* HfZrTi₂N₂ in Cmmm: DFT (PBEsol) lowest optical phonon at the zone centre (negative if imaginary) 57.14 cm⁻¹
* Mo3CrN4 in P-6m2, (11-20) surface, 4.2 Å film: DFT (LDA) (remark: doubtful) work function 4.59 eV
* rutile tin dioxide(001) slab in P4₂/mnm, film 4.8 angstroms in thickness: MACE-MPA-0 (machine-learned potential) surface energy 1.97 J/m²
* Ni₂GeSi(010) slab in Pmc2₁, film 16.9 angstroms in thickness: DFT (r2SCAN) density of states within about 0.2 eV of the Fermi level 0.406 states/eV per atom